DFT results

Crystal; Case; Functional; Remark; Result
bare NiSi(010), in the setting Pnma, whose b is the shortest axis; "reaction MoO2Cl2 → MoOCl2* + O* at a full inhibitor layer of aniline (bound by aniline → C6H6N* + H*; 2.7 per nm²), 1.13 nm² cell"; rev-vdW-DF2//r²SCAN+rVV10; "not checked against measurements; the slab has a lower form"; "TS energy relative to separated reactants -1.44 eV; reaction barrier from the adsorbed state 1.06 eV; increase in TS energy caused by the inhibitor, relative to the uninhibited surface, each at its best site 0.20 eV; final-state energy with products adsorbed, relative to reactants at infinite separation -1.83 eV"
bare Cu(100) slab; reaction Ru(tmm)(CO)3 → Ru(tmm)(CO)2* + CO* (Ru(tmm)(CO)3 = tricarbonyl(trimethylenemethane)ruthenium), surface cell area 1.01 nm²; optB88-vdW//r²SCAN+rVV10; "r2SCAN+rVV10 missed its lab check on barriers; a higher saddle may lie on the way"; TS energy relative to separated reactants -0.47 eV